Computed values

CdAl in Fd-3m / DFT (LDA) / E_form 0.22 eV atom⁻¹